Computed values

| Formula | System | Theory | Remark | Result |
|---|---|---|---|---|
| Al-terminated θ-CuAl2(110) / 1 atomic plane of rock-salt TiN(001) / Al-terminated θ-CuAl2(110) junction | stack listed bottom to top, 5:12:5 surface unit cells, maximum strain 2.8%, twist between close-packed rows of successive crystals 16° then 16° | GGA-PBEsol | the same calculation in r2SCAN missed its lab check; an idealized interface | Wad (TiN/upper CuAl2) 1.49 J m⁻² |
| bcc Mo(110) / 15 atomic planes of O-terminated monoclinic MoO2(010) / bcc Mo(110) junction | stack listed bottom to top, 12:3:12 surface unit cells, maximum strain 2.8%, twist between close-packed rows of successive crystals 12° then 12° | RPBE | the same calculation in r2SCAN missed its lab check; an idealized interface; a layer is distorted or partly rebuilt | work of adhesion per unit area of the upper Mo to the MoO2 2.05 J m⁻² |
| the bcc V(110) / fcc Rh(111) junction | listed from the bottom up, strained by up to 2.5%, close-packed rows parallel | r²SCAN | this method missed its lab check; an idealized interface | Wa for Rh over V 5.70 J m⁻² |
| rock-salt TiC(001) / bcc Mo(110) junction | bottom-up sequence, lattice matching 5:7 (surface cells), largest strain 1.5%, in-plane rotation of close-packed rows 9° per successive crystal | GGA-PBEsol | the same calculation in r2SCAN missed its lab check; an idealized interface | adhesion work Wa of Mo on underlying TiC 3.77 J m⁻² |
| fcc Rh(111) / Si-terminated fluorite NiSi2(111) junction | bottom-up sequence, lattice matching 13:7 (surface cells), largest strain 2%, in-plane rotation of close-packed rows 5° per successive crystal | GGA-PBEsol | the same calculation in r2SCAN missed its lab check; an idealized interface | work of adhesion between the lower Rh and the upper NiSi2 4.02 J m⁻² |
| the N-terminated rock-salt TaN(111) / hcp Ru(0001) junction | listed from the bottom up, matched at 3:4 surface cells, strained by up to 0.2%, each crystal's close-packed rows turned from the last one's by 30° | r²SCAN | this method missed its lab check; an idealized interface | adhesion work Wa of Ru on underlying TaN 1.76 J m⁻² |
| the fcc Ir(111) / C40 TaSi2(0001) junction | listed from the bottom up, matched at 3:1 surface cells, strained by up to 0.7%, close-packed rows parallel | r²SCAN | this method missed its lab check; an idealized interface | work of adhesion between the lower Ir and the upper TaSi2 5.39 J m⁻² |
| the coincidence interface of C54 TiSi2(001) with two sheets of graphene | matched at 1:4 surface cells, rotated by 0.1°, graphene strained by -2.8% and -3.4%, with a the shortest axis and c the longest | rev-vdW-DF2 | the same calculation in r2SCAN missed its lab check; an idealized interface; the partner is strained, as a thick film wouldn't be; a lower structure may exist | Wad 0.43 J m⁻²; work of separation along the original interface plane, each face keeping its interfacial atoms 0.52 J m⁻² |